DFT results

We ran LDA on rhombohedral In4Ga3Sb3As4 (R3m) and found that its theoretical bandgap energy is 0.00 eV. When rhombohedral Sn3TeSe8 (R-3m) is calculated with rVV10, the theoretical bandgap energy is 0.00 eV.